AuGe4Pt2 (R-3m) | r2SCAN | bare Drude plasma energy 5.55 eV | minimum Drude plasma frequency over polarization directions 4.21 eV | energy of the lowest plasmon mode 16.60 eV | Q_LSP (−ε′/ε″) at 633 nm 0.49 | solar absorptance αs (opaque) 34 % | T_lum (film thickness 10 nm) 23 %
AlCo2Zr (Fm-3m) | r2SCAN | bare Drude plasma energy 3.92 eV | energy of the lowest plasmon mode 16.03 eV | solar absorptance αs (opaque) 51 % | T_lum (film thickness 10 nm) 24 % | mean interband ε″ (800–2500 nm) 12
Al3PdSi2Zr3 (P-62m) | r2SCAN | bare Drude plasma energy 2.93 eV | minimum Drude plasma frequency over polarization directions 2.57 eV | energy of the lowest plasmon mode 17.26 eV | solar absorptance αs (opaque) 46 % | T_lum (film thickness 10 nm) 23 % | spectral extent of optical hyperbolicity 0.00 eV
Ni3Sc2 (Immm) | r2SCAN | bare Drude plasma energy 3.72 eV | minimum Drude plasma frequency over polarization directions 2.97 eV | energy of the lowest plasmon mode 11.05 eV | Q_LSP (−ε′/ε″) at 633 nm 0.14 | solar absorptance αs (opaque) 41 % | T_lum (film thickness 10 nm) 23 %
Cu3Rh3S8 (R-3m) | r2SCAN | bare Drude plasma energy 1.68 eV | minimum Drude plasma frequency over polarization directions 1.26 eV | energy of the lowest plasmon mode 21.09 eV | solar absorptance αs (opaque) 58 % | T_lum (film thickness 10 nm) 35 % | spectral extent of optical hyperbolicity 0.00 eV
TiTaPdPt (P4mm) | r2SCAN | bare Drude plasma energy 4.30 eV | minimum Drude plasma frequency over polarization directions 3.40 eV | energy of the lowest plasmon mode 12.65 eV | Q_LSP (−ε′/ε″) at 633 nm 0.04 | solar absorptance αs (opaque) 41 % | T_lum (film thickness 10 nm) 19 %
Ca3Pb2Pd3Tl (Amm2) | r2SCAN | bare Drude plasma energy 3.69 eV | minimum Drude plasma frequency over polarization directions 3.41 eV | energy of the lowest plasmon mode 10.29 eV | Q_LSP (−ε′/ε″) at 633 nm 0.42 | solar absorptance αs (opaque) 38 % | T_lum (film thickness 10 nm) 30 %
Ba2In3Sn (Pmm2) | r2SCAN | bare Drude plasma energy 2.49 eV | minimum Drude plasma frequency over polarization directions 2.37 eV | energy of the lowest plasmon mode 10.07 eV | Q_LSP (−ε′/ε″) at 633 nm 0.17 | solar absorptance αs (opaque) 55 % | T_lum (film thickness 10 nm) 36 %
As3Ca3Ni2 (Cmcm) | r2SCAN | bare Drude plasma energy 3.37 eV | minimum Drude plasma frequency over polarization directions 2.19 eV | energy of the lowest plasmon mode 14.94 eV | solar absorptance αs (opaque) 58 % | T_lum (film thickness 10 nm) 52 % | spectral extent of optical hyperbolicity 0.00 eV
MgO6PtSr2 (Fm-3m) | r2SCAN | bare Drude plasma energy 1.99 eV | energy of the lowest plasmon mode 1.29 eV | width of the transparency window above the plasmon 0.00 eV | solar absorptance αs (opaque) 73 % | T_lum (film thickness 10 nm) 87 % | mean interband ε″ (800–2500 nm) 8.4
Cu4Na3S4 (Pbam) | r2SCAN | bare Drude plasma energy 2.03 eV | minimum Drude plasma frequency over polarization directions 0.25 eV | energy of the lowest plasmon mode 1.62 eV | width of the transparency window above the plasmon 0.00 eV | solar absorptance αs (opaque) 75 % | T_lum (film thickness 10 nm) 80 %
CaGa2La (Fm-3m) | r2SCAN | bare Drude plasma energy 5.01 eV | energy of the lowest plasmon mode 11.25 eV | solar absorptance αs (opaque) 38 % | T_lum (film thickness 10 nm) 15 % | mean interband ε″ (800–2500 nm) 18